germanium, silicon substitutional paired with a hydrogen interstitial, at the measured lattice, charge 0, spin 1/2, about C3v symmetry, nucleus: Ge with 4 Ge at 2.44 to 2.45 Å, 7.66 Å from the atom with the most spin, mean of 3 alike | r2SCAN on HSE06 geometries (remark: this charge is never the stable one; probably depends on the cell's size; the isotropic part lacks core polarization) | a_iso(⁷³Ge) -8.75 MHz | anisotropic ⁷³Ge hyperfine coupling constant b (A∥ = a + 2b) -0.16 MHz